Task: estimate the DFT (PBE) result for a neutral Bi vacancy defect in Bi₂Mo₃Zr₃ (space group R32) (32-atom simulation cell).
Answer: density of states within about 0.4 eV of the Fermi level 0.862 states/eV per atom

Task: estimate the DFT (PBEsol) result for Mo₃Ta (space group Fm3̄m).
Answer: density of states within about 0.4 eV of the Fermi level 0.499 states/eV per atom, Drude plasma energy (mean over directions) 7.442 eV, resistivity times mean free path, ρλ (mean over directions) 7.383 10⁻¹⁶ Ω m² and energy of mixing from Mo and Ta in the Im-3m structure -116.0 meV/atom

Task: estimate the DFT (LDA) result for ZrTiSi4 (space group Pmmn).
Answer: density of states within about 0.4 eV of the Fermi level 0.261 states/eV per atom

Q: What does DFT (LDA) give for BCSi₄Ti₁₂ (space group P6̄2m)?
A: The density of states within about 0.4 eV of the Fermi level is 0.631 states/eV per atom.

Q: What does DFT (PBEsol) give for Ba substituting for Sr in SrAl4 (space group I4/mmm) (1 in 5)?
A: The density of states within about 0.4 eV of the Fermi level is 0.292 states/eV per atom.

Q: What does DFT (r2SCAN) give for a neutral C vacancy defect in B₅CLa (space group P4mm) (56-atom simulation cell)?
A: The density of states within about 0.4 eV of the Fermi level is 0.179 states/eV per atom.

Q: What does DFT (PBEsol) give for a substitutional Cr impurity at the vanadium site in FeN₂V (space group P4̄m2) (site fraction 1/8)?
A: The density of states within about 0.4 eV of the Fermi level is 0.813 states/eV per atom, the spin polarisation near the Fermi level is -2.08 % and the largest spin moment on one atom is 1.057 μB.

Q: What does DFT (PBE) give for rock-salt ZrC (space group Fm-3m)?
A: The density of states within about 0.4 eV of the Fermi level is 0.165 states/eV per atom.

Q: What does DFT (PBEsol) give for a 2D form of HfSeTe (remark: doubtful)?
A: The density of states within about 0.4 eV of the Fermi level is 0.193 states/eV per atom.

Task: estimate the DFT (PBEsol) result for CGe₅Si₅Sn (space group Pm).
Answer: density of states within about 0.4 eV of the Fermi level 0.123 states/eV per atom, highest zone-centre vibration of the computed cell 589.1 cm⁻¹ and energy of mixing from SnSi5Ge6 and SnSi5C6 in the Pm structure 188.0 meV/atom

Task: estimate the WC result for MoGeSi (space group Pmn21).
Answer: density of states within about 0.4 eV of the Fermi level 0.130 states/eV per atom

Q: What does RPBE+D3 give for hcp Cu?
A: The density of states within about 0.4 eV of the Fermi level is 0.315 states/eV per atom.